{"compound": "2H-molybdenum diselenide", "system": "Ge-on-Mo substitution (Ge(Mo))", "method": "DD-RSH-CAM", "highest thermodynamically stable charge state [e]": 0.00, "lowest thermodynamically stable charge state [e]": -2}
{"compound": "Si0.5Ge0.5(100)-2×1 with one F saturating the dangling bond of each dimer atom", "system": "etch step (*Si)2SiF2 + HF(g) → (*Si)SiF3 + *SiH (HF breaking the Si-Si back bond; once the site has reacted with 1 F2), reacting Si initially bonded to two F (1.59, 1.59 Å) and two Si (2.33, 2.34 Å), breaking the 2.34 Å bond, cell area 1.22 nm²", "method": "rev-vdW-DF2//r²SCAN+rVV10", "remark": "not checked against measurements; one random arrangement of the alloy", "adsorption energy E_ads before reaction (negative = exothermic) [eV]": -0.45, "E_rxn (product minus isolated reactants) [eV]": -1.10}